[PBEsol on r2SCAN+rVV10 geometries] a shorted capacitor of wurtzite Al0.67Sc0.33N (0001) between Pt(111) electrodes, 8 cation planes thick, ordered alloy with zigzag chains of the rarer cation, fcc Pt strained to fit the film, abrupt single-domain model, with Al in place of the metal of the electrode's first plane at its top interface (remark: not checked against measurements; an electrode reconstructed; such voltages were far off in lab checks, mostly with the wrong sign): built-in voltage Vbi (top minus bottom electron barrier, D = 0) = -0.22 V
[RPBE on r2SCAN+rVV10 geometries] polar Pca2_1 Hf₀.₅Zr₀.₅O₂(001) slab between the N faces of two TiN(111) electrodes shorted together, 8 cation planes thick, ordered alloy, rock-salt TiN strained to fit the film, abrupt single-domain model, polarization counted from cubic fluorite, with 1/2 O removed for each outermost cation at its top interface (remark: not checked against measurements; an electrode reconstructed; such voltages were far off in lab checks, mostly with the wrong sign): built-in voltage Vbi (top minus bottom electron barrier, D = 0) = -0.66 V
[r2SCAN+rVV10] a shorted capacitor of wurtzite Al0.67Sc0.33N (0001) on Pt(111) and under Nb-ended NbN(111), 8 cation planes thick, ordered alloy with zigzag chains of the rarer cation, fcc Pt and rock-salt NbN strained to fit the film, abrupt single-domain model (remark: not checked against measurements; the top electrode is strained by up to 5.0%; a band edge is near the Fermi level in r2SCAN+rVV10, so carriers may spill into the film; such voltages were far off in lab checks, mostly with the wrong sign): built-in voltage Vbi (top minus bottom electron barrier, D = 0) = -1.21 V
[LDA on r2SCAN+rVV10 geometries] a shorted capacitor of polar (Pca21) HfO2 (001) between Ti-ended TiN(111) electrodes, 8 cation planes thick, rock-salt TiN strained to fit the film, abrupt single-domain model, polarization counted from cubic fluorite, with 1/2 O removed and 1/2 N added for each outermost cation at its top interface (remark: not checked against measurements; a band edge is near the Fermi level in r2SCAN+rVV10, so carriers may spill into the film; electrons in the film probably pin an interface's barrier; such voltages were far off in lab checks, mostly with the wrong sign): built-in voltage Vbi (top minus bottom electron barrier, D = 0) = -0.18 V
[TASK on r2SCAN+rVV10 geometries] a shorted capacitor of polar (Pca21) Hf0.5Zr0.5O2 (111) between Pt(111) electrodes, 6 cation planes thick, ordered alloy, fcc Pt strained to fit the film, abrupt single-domain model, polarization counted from cubic fluorite, with Al in place of all the outermost cations and 1/2 O removed for each outermost cation at its top interface (remark: not checked against measurements; an electrode reconstructed; such voltages were far off in lab checks, mostly with the wrong sign): built-in voltage Vbi (top minus bottom electron barrier, D = 0) = 0.30 V
[TASK on r2SCAN+rVV10 geometries] short-circuited Mo(110)/HfO₂(001)/Mo(110) capacitor with a polar Pca2_1 film, 8 cation planes thick, bcc Mo strained to fit the film, abrupt single-domain model, polarization counted from cubic fluorite, with 1/2 N added for each outermost cation at its top interface (remark: not checked against measurements; such voltages were far off in lab checks, mostly with the wrong sign): built-in voltage Vbi (top minus bottom electron barrier, D = 0) = -0.22 V